Calculated properties

* ferroelectric Pca2_1 Hf$_{0.5}$Zr$_{0.5}$O$_2$(001) film sandwiched between W(110) electrodes under short-circuit conditions, 8 cation planes thick, ordered alloy, bcc W strained to fit the film, abrupt single-domain model, polarization counted from cubic fluorite, with 1/2 O removed and 1/2 N added for each outermost cation at its top interface, at the bottom electrode: PBEsol with a finer k-mesh on r²SCAN+rVV10 geometries (remark: the same calculation in r2SCAN+rVV10 missed its lab check; includes any change in the interface's bonding) n-type SBH difference between polarization states (away from minus toward the electrode) -0.52 eV
* gas-phase ligand-exchange reaction SiCl(CH$_3$)$_3$ + GeH$_4$ → SiH(CH$_3$)$_3$ + GeH$_3$Cl: transition-state theory with Eckart tunneling on PBE0-D3(BJ)//ωB97X-D3(BJ) (remark: not checked against measurements) decadic logarithm of the reaction rate constant in cm³ per molecule per second at 100 °C in the high-pressure limit -41.4, decadic logarithm of the reaction rate constant in cm³ per molecule per second at 200 °C in the high-pressure limit -35.4, decadic logarithm of the reaction rate constant in cm³ per molecule per second at 300 °C in the high-pressure limit -31.5, decadic logarithm of the reaction rate constant in cm³ per molecule per second at 400 °C in the high-pressure limit -28.7
* N on O's site near the interface of amorphous Al2O3 on ZnO(11-20), 2.3 Å into the ZnO from interface 1: r²SCAN (remark: one site in one model; one charge is only metastable; the same calculation in HSE06 missed its lab check) (+3/+2) charge transition level above the VBM of ZnO -0.28 eV, (+1/0) charge transition level above the VBM of ZnO -0.10 eV
* non-crystalline In-La oxide with In and La in a 5:1 molar ratio: HSE06 (remark: a learned potential made the glass; not checked against measurements) In character of the highest occupied state 5 %, La character of the highest occupied state 2 %, O character of the highest occupied state 94 %
* zircon-type HfSiO$_4$, Er atom occupying a Hf lattice site (Er$_\text{Hf}$): HSE06 d$_{min}$(Er–O), q = +1 2.12 Å, off-center displacement of Er (charge state +1) 0.22 Å, d$_{min}$(Er–O), q = -1 2.22 Å, off-center displacement of Er (charge state -1) 0.00 Å
* hydroxylated ($\bar{1}$11) face of monoclinic-phase HfO$_2$ with singly coordinated OH at 2.3 nm⁻² and bridging OH at 2.3 nm⁻², band of the C-C stretch of CH bonded to two C and Ru (mixed with the bend of CH bonded to two C and Ru; 3 modes per cell) at the reacting site after the step O-H* + Ru(EtCp)(dmpd) → O-Ru(EtCp)* + Hdmpd (dmpd = 2,4-dimethylpentadienyl), slab model with a cell area of 1.3 nm²: rev-vdW-DF2 (remark: such values missed their lab check in r2SCAN+rVV10; the product may have lower forms) intensity-weighted average harmonic wavenumber 1362 1/cm
* Cl diffusion along the coincidence interface of Ru(0001) with Si-terminated 3C-SiC(111), lattices matched 4:3 by surface cells, in-plane rotation 30°, SiC lattice strained to fit by 1.4% and 1.4%: PBEsol (remark: the same calculation in r2SCAN missed its lab check; an idealized interface) excess energy of Cl on a substitutional site over the most favorable Cl configuration there 0.00 eV, energy of the Cl_Ru–V_Ru pair relative to the most stable Cl state there 0.68 eV, relative stability of the Cl interstitial/interstitialcy (energy above the lowest-energy Cl state there) 2.02 eV
* cubic BN (F-43m) with Cd on 3.12% of the B sites (2.7×10²¹ cm⁻³), periodic array of neutral dopants, at the undoped r2SCAN lattice, no spin-orbit coupling: r²SCAN (remark: not checked against measurements) shift of the conduction band minimum on doping, referenced to the host atomic cores 0.157 eV, unfolded spectral weight of the conduction band minimum 91 %, Cd character of the CBM 6.2 %, conduction-band-edge spin splitting ΔE$_c$ (minority − majority) 0.013 eV
* Hf(NH$_3$)F$_4$* → HfF$_4$* + NH$_3$* on Hf/N-terminated HfN(100): r²SCAN+rVV10//rev-vdW-DF2 (remark: the same calculation in rev-vdW-DF2 missed its lab check) barrier height from the adsorbed reactant to the transition state 1.03 eV
* gas-phase abstraction Rh(C5H4Et)(CO)2 + OH -> Rh(cyclo[C(CHCH$_3$)CHCHCHCH])(CO)$_2$ + H$_2$O: ωB97X-D3(BJ) ΔS$_r$(T = 298 K, P = 1 bar) 15.2 J/(mol K), ZPE correction to ΔH$_{rxn}$ -4.4 kJ mol⁻¹
* Q³ α-cristobalite SiO$_2$(101) surface (4.9 SiOH nm⁻²), band of the rock of CH3 bonded to Si (mixed with the antisymmetric Si-C stretch of CH3 bonded to Si; the 2nd highest in wavenumber of 3 such; 2 modes per cell) at the reacting site before the step O-SiMe3* + GaMe3 → O-GaMe2* + SiMe4 (earlier: SiMe3(NMe2) binds at O-H and loses NMe2 as HNMe2), slab model with a cell area of 1.6 nm²: rev-vdW-DF2 (remark: not checked against measurements) per-cell infrared absorption intensity for light polarized normal to the surface 0.2 km/mol
* gaseous LaO(OH), name: hydroxooxolanthanum: G0W0@ωB97X-D3(BJ)//ωB97X-D3(BJ) (remark: not checked against measurements) E$_B$ of occupied level 1 (numbered from the HOMO, degenerate levels grouped) 8.3 eV, E$_B$ of occupied level 2 (numbered from the HOMO, degenerate levels grouped) 8.9 eV, E$_B$ of occupied level 3 (numbered from the HOMO, degenerate levels grouped) 10.3 eV, E$_B$ of occupied level 4 (numbered from the HOMO, degenerate levels grouped) 14.3 eV, E$_B$ of occupied level 5 (numbered from the HOMO, degenerate levels grouped) 21.0 eV, E$_B$ of occupied level 6 (numbered from the HOMO, degenerate levels grouped) 24.5 eV